Relaxed structures from a DFT study of amorphous Ru35W65; melt-quenched

They can include metastable forms, forms that only their symmetry keeps from distorting, and reference structures, such as a clean host or a free molecule. Many lattices were held, and may come from another functional. Learned potentials proposed many of the starting structures, and made any amorphous part.

A cell of the glass (49 Ru and 91 W atoms), relaxed in PBEsol with its volume free:
140
Lattice="12.8564 0 0 0 12.8564 0 0 0 12.8564" pbc="T T T"
Ru 8.772 0.737 0.048
W 1.918 3.207 0.017
W 0.938 5.608 0.105
W 4.316 12.096 0.189
Ru 12.736 12.136 0.194
Ru 8.242 9.566 0.334
W 6.056 5.462 0.402
W 10.763 5.764 0.498
W 2.268 0.764 0.589
W 10.086 3.029 0.555
W 2.159 7.772 1.027
W 12.825 9.68 1.044
Ru 3.513 5.057 1.158
W 8.473 6.933 1.164
Ru 10.587 8.39 1.209
W 6.109 0.855 1.286
W 12.659 1.808 1.255
W 6.219 8.124 1.53
Ru 2.058 11.256 1.583
W 10.696 0.322 1.678
W 8.299 11.903 1.886
W 3.889 2.297 2.031
W 12.331 4.328 2.023
Ru 6.072 3.543 2.107
W 8.585 4.533 2.147
W 12.581 7.039 2.224
Ru 3.899 9.66 2.199
Ru 6.193 10.81 2.24
W 8.211 1.891 2.43
Ru 4.162 7.07 2.712
W 10.358 10.649 2.662
W 1.718 3.401 2.773
W 4.206 12.653 2.978
W 6.471 5.965 3.059
W 8.547 8.735 3.126
Ru 1.35 9.018 3.132
Ru 12.845 11.233 3.105
W 1.546 0.61 3.164
W 1.866 5.993 3.246
Ru 10.265 6.34 3.208
W 10.525 2.772 3.477
Ru 4.123 4.554 3.787
W 6.668 0.013 3.953
W 11.488 8.737 3.987
W 11.897 0.384 4.118
W 5.998 8.683 4.071
W 9.391 0.164 4.194
Ru 2.535 11.211 4.199
W 5.53 2.234 4.376
W 3.264 8.628 4.648
W 12.114 4.888 4.656
W 8.043 10.729 4.737
Ru 3.008 2.043 4.765
Ru 0.204 2.394 4.809
Ru 8.136 6.848 4.814
Ru 9.481 4.544 5.147
W 0.536 7.328 5.103
W 5.156 10.817 5.088
Ru 6.753 4.396 5.165
W 8.185 2.223 5.285
Ru 5.328 6.566 5.344
W 1.78 4.287 5.442
W 10.936 10.95 5.375
W 0.609 10.244 5.596
Ru 10.796 6.753 5.843
Ru 9.478 8.946 5.968
W 1.673 0.175 6.15
W 4.33 0.172 6.089
W 2.985 6.455 6.128
Ru 4.249 4.147 6.317
W 10.606 2.255 6.355
W 7.009 8.68 6.461
W 6.841 0.005 6.59
Ru 9.435 12.651 6.639
Ru 12.125 0.093 6.732
Ru 2.991 10.64 6.731
W 11.843 8.845 7.14
W 5.985 2.653 7.159
Ru 1.751 8.41 7.174
W 4.461 8.445 7.167
W 0.261 3.01 7.314
Ru 0.154 5.956 7.267
W 8.677 6.563 7.266
W 8.335 4.02 7.529
Ru 8.063 10.689 7.604
W 2.944 2.133 7.676
W 10.864 4.614 7.689
W 6.047 5.542 7.723
W 5.36 10.724 7.994
Ru 8.327 1.619 8.055
Ru 10.888 11.096 8.09
W 2.223 4.958 8.186
W 0.642 10.924 8.385
Ru 3.043 12.407 8.519
Ru 0.775 0.809 8.835
W 5.196 0.912 8.812
Ru 10.933 6.97 8.794
Ru 6.551 7.854 8.836
W 9.203 8.787 8.759
Ru 10.661 0.814 8.931
Ru 3.647 6.779 8.964
W 0.547 7.933 9.222
W 4.361 3.819 9.252
W 2.76 9.737 9.353
Ru 7.06 12.213 9.367
W 11.963 2.886 9.66
Ru 8.284 5.965 9.68
W 6.833 3.345 9.898
W 1.667 3.243 10.058
W 9.474 3.342 10.14
Ru 11.373 9.428 10.058
Ru 0.464 5.572 10.193
W 9.504 11.44 10.208
W 7.225 9.836 10.317
W 4.694 8.556 10.446
Ru 12.112 11.994 10.402
W 8.335 1.097 10.479
W 5.664 5.696 10.535
W 4.747 11.449 10.504
W 10.878 5.435 10.718
W 3.39 1.322 10.787
W 1.991 12.007 10.948
Ru 2.144 7.584 11.154
W 3.088 5.272 11.324
W 0.63 9.891 11.342
Ru 5.934 0.99 11.423
Ru 0.588 1.301 11.42
W 9.676 7.92 11.496
W 10.946 1.049 11.67
W 7.055 7.615 11.69
W 8.469 5.12 12.029
Ru 12.262 3.655 12.075
W 12.334 7.632 12.056
W 7.241 11.703 12.192
W 4.704 3.229 12.277
Ru 2.946 9.793 12.368
W 10.538 10.751 12.515
W 5.513 9.844 12.648
W 7.387 2.94 12.71
Ru 4.388 7.324 12.711

A cell of the glass (49 Ru and 91 W atoms), relaxed in PBEsol with its volume free:
140
Lattice="12.8569 0 0 0 12.8569 0 0 0 12.8569" pbc="T T T"
Ru 3.342 8.744 0.009
W 12.102 10.893 0.097
W 7.871 8.505 0.166
Ru 8.749 4.284 0.317
Ru 11.607 4.345 0.512
W 1.364 4.774 0.735
Ru 10.845 8.57 0.708
W 5.979 12.449 0.669
Ru 11.157 0.249 0.874
W 5.971 4.239 0.899
W 5.608 9.683 0.893
Ru 1.054 0.069 0.997
W 0.879 8.694 1.013
W 5.194 7.075 1.357
W 7.396 2.054 1.593
W 7.851 10.87 1.623
W 3.639 11.566 1.611
Ru 9.911 2.478 1.679
W 7.71 6.399 1.679
Ru 2.58 6.811 1.671
W 4.445 1.576 1.867
W 12.472 2.134 1.873
Ru 2.105 2.562 1.947
Ru 10.109 6.188 2.029
Ru 12.651 6.562 1.98
Ru 10.41 10.871 2.097
W 3.871 4.575 2.31
Ru 1.324 10.649 2.451
W 9.263 0.195 2.717
W 9.282 8.597 2.792
W 3.556 9.016 2.759
W 8.435 4.215 3.062
W 11.681 4.396 3.108
Ru 6.727 8.538 3.072
W 12.045 9.275 3.125
Ru 6.76 0.244 3.219
W 2.098 0.264 3.233
W 12.2 12.547 3.247
Ru 5.673 10.84 3.306
W 1.467 4.977 3.499
W 5.885 2.983 3.575
Ru 5.962 5.854 3.565
Ru 1.263 7.94 3.678
Ru 8.42 10.748 4.134
W 10.774 2.239 4.228
W 3.605 6.777 4.347
W 11.358 6.814 4.307
Ru 3.31 11.019 4.319
W 0.55 2.224 4.439
W 3.291 2.479 4.382
W 8.279 6.806 4.503
W 4.779 0.296 4.794
Ru 11.038 10.86 4.783
W 8.233 2.12 4.88
Ru 4.975 8.909 5.044
Ru 0.792 10.969 5.029
W 9.726 0.091 5.349
Ru 4.554 4.477 5.349
W 7.105 4.61 5.491
W 9.796 4.694 5.506
W 9.876 8.637 5.473
W 12.371 4.43 5.718
Ru 1.146 6.484 5.732
W 2.147 0.059 5.81
W 2.452 8.995 5.755
Ru 6.797 11.936 5.795
Ru 12.247 0.226 5.867
Ru 2.062 4.151 5.911
Ru 12.559 8.798 5.9
Ru 7.398 9.115 5.994
W 5.925 2.183 6.327
Ru 5.771 6.756 6.377
W 4.509 10.935 6.625
Ru 9.212 10.979 6.813
W 11.21 2.337 6.971
W 1.119 2.231 7.112
W 11.495 6.778 7.077
W 11.749 10.857 7.246
W 3.389 5.833 7.295
W 8.199 0.778 7.391
W 8.378 3.443 7.448
W 8.235 6.351 7.43
Ru 3.731 2.795 7.491
W 1.303 7.754 7.849
W 1.786 10.595 7.837
W 5.784 4.412 7.949
W 3.17 0.214 8.019
Ru 5.617 0.226 8.02
W 3.907 8.414 8.009
W 9.231 8.695 8.118
W 10.718 4.577 8.189
W 0.657 4.656 8.261
W 6.401 8.699 8.25
W 0.42 0.139 8.448
W 10.616 0.096 8.385
W 7.257 11.13 8.399
Ru 11.88 8.892 8.782
W 4.572 10.654 9.211
W 6.827 2.218 9.252
Ru 5.521 6.418 9.327
Ru 9.592 2.306 9.45
Ru 9.709 10.818 9.465
W 12.164 2.37 9.606
Ru 3.488 4.268 9.633
W 10.202 6.694 9.619
W 1.89 2.164 9.812
W 8.139 4.845 9.797
W 2.799 6.67 9.818
W 12.834 6.741 9.818
Ru 4.292 1.675 10.043
W 12.66 11.046 10.014
Ru 8.377 0.065 10.112
W 2.228 9.299 10.208
Ru 2.454 12.176 10.201
W 7.773 7.751 10.266
W 5.907 12.657 10.616
Ru 5.709 4.038 10.818
W 10.904 4.442 10.859
W 1.205 4.603 10.914
W 5.092 8.401 10.988
W 10.227 8.909 11.017
Ru 10.785 12.625 11.08
Ru 0.331 0.338 11.328
Ru 12.751 8.943 11.391
W 7.085 10.391 11.357
Ru 8.11 2.617 11.527
W 4.249 10.942 11.777
W 6.711 6.077 11.924
Ru 1.611 7.022 12.009
W 10.729 2.156 12.094
W 3.977 5.845 12.135
W 5.838 1.894 12.21
W 9.399 6.443 12.178
W 0.682 2.49 12.345
W 3.199 0.655 12.383
W 3.489 3.303 12.397
W 12.013 6.622 12.355
Ru 9.52 10.81 12.434
W 1.725 10.915 12.403
W 8.478 0.337 12.733

A cell of the glass (49 Ru and 91 W atoms), relaxed in PBEsol with its volume free:
140
Lattice="12.8284 0 0 0 12.8284 0 0 0 12.8284" pbc="T T T"
Ru 7.875 10.481 0.101
Ru 2.917 2.087 0.446
Ru 0.354 6.195 0.415
W 11.884 12.712 0.464
Ru 6.692 3.922 0.574
Ru 5.252 10.34 0.609
W 10.646 6.177 0.687
Ru 1.505 8.549 0.86
W 11.933 10.115 1.324
W 3.843 12.506 1.305
W 9.373 3.772 1.388
W 12.122 3.871 1.365
Ru 2.761 6.144 1.358
W 6.966 8.423 1.38
Ru 9.753 8.799 1.428
W 1.331 11.475 1.478
W 8.182 1.44 1.57
W 9.743 11.606 1.638
W 5.458 1.715 1.885
Ru 4.28 3.906 2
Ru 5.652 6.003 2.001
Ru 8.286 6.182 1.964
Ru 0.661 1.329 2.128
W 1.761 3.711 2.089
W 6.792 12.045 2.226
W 10.837 1.591 2.289
W 12.172 7.75 2.392
W 4.443 8.086 2.383
W 3.31 10.356 2.87
W 6.903 3.918 3.062
Ru 8.198 10.064 3.094
Ru 3.024 1.778 3.208
Ru 10.679 5.284 3.308
W 12.046 12.307 3.333
W 0.548 5.706 3.351
W 2.017 7.892 3.414
Ru 0.578 9.959 3.425
W 9.679 7.586 3.664
W 5.763 10.099 3.705
Ru 9.195 2.85 3.842
W 9.134 12.759 3.821
W 3.401 5.549 3.858
Ru 6.967 7.684 3.901
Ru 6.922 1.418 4
Ru 12.29 3.192 3.974
W 10.761 10.086 4.028
W 4.806 12.772 3.955
W 2.066 12.184 4.078
W 4.746 3.03 4.602
Ru 8.369 5.456 4.644
W 1.808 3.769 5.077
W 5.609 5.804 5.105
W 4.241 8.154 5.057
W 11.139 1.218 5.246
W 12.617 8.117 5.184
W 0.849 1.198 5.313
W 7.187 11.668 5.421
W 8.736 9.229 5.543
Ru 2.247 9.705 5.453
Ru 12.479 5.4 5.68
W 10.35 3.947 5.768
W 12.697 11.174 5.796
W 3.387 1.175 5.901
W 6.943 3.64 5.891
Ru 4.289 11.338 5.887
W 8.513 1.476 5.956
W 10.357 6.766 6.037
Ru 1.978 6.931 6.034
Ru 6.121 9.285 6.261
W 10.008 11.859 6.324
W 5.923 0.927 6.578
Ru 3.751 4.636 6.571
W 7.408 7.053 6.654
Ru 12.545 3.034 6.991
W 11.08 9.513 7.097
W 1.892 12.039 7.158
W 4.477 7.146 7.418
W 8.743 4.895 7.585
W 1.153 9.269 7.599
W 12.302 0.516 7.72
W 1.325 5.063 7.684
W 10.082 2.218 7.786
W 2.093 2.284 7.776
Ru 8.285 10.157 7.79
W 3.809 9.8 7.933
Ru 8.152 12.781 7.936
W 4.755 2.745 8.033
W 12.451 7.207 7.96
W 6.034 11.341 7.989
W 6.052 5.228 8.092
W 9.465 7.663 8.228
W 7.416 2.667 8.525
W 11.364 4.898 8.453
W 3.91 0.074 8.566
W 2.443 7.174 8.884
W 6.323 8.488 8.852
W 12.725 11.014 9.003
Ru 10.211 11.434 8.98
Ru 3.483 4.705 9.293
W 1.327 0.648 9.741
Ru 11.644 2.334 9.758
W 0.91 3.557 9.791
Ru 7.744 6.357 9.807
Ru 2.395 11.029 9.837
W 6.032 0.932 9.851
W 9.21 0.972 9.93
Ru 11.278 9.092 9.858
W 9.409 3.901 9.996
W 8.632 9.262 10.131
Ru 5.037 6.568 10.229
W 0.292 6.157 10.362
Ru 10.407 6.616 10.448
Ru 1.051 8.705 10.351
Ru 3.788 8.801 10.373
W 5.278 10.835 10.438
Ru 7.8 11.607 10.376
W 3.364 2.496 10.515
W 6.119 3.975 10.456
W 11.638 12.789 10.698
W 3.915 12.768 11.374
Ru 11.629 4.519 11.547
Ru 6.379 8.754 11.47
Ru 2.395 6.838 11.617
W 7.846 2.344 11.735
W 0.218 10.573 11.722
W 10.306 10.478 11.856
Ru 8.81 5.021 12.103
Ru 5.242 2.171 12.18
W 10.414 2.283 12.234
W 1.72 4.337 12.173
W 8.906 7.747 12.191
W 1.543 12.804 12.215
W 0.241 2.245 12.268
W 4.302 4.917 12.312
W 6.579 6.281 12.322
Ru 11.835 8.189 12.277
W 2.949 10.176 12.347
Ru 9.157 12.801 12.311
W 6.484 12.717 12.45
Ru 4.431 7.741 12.783
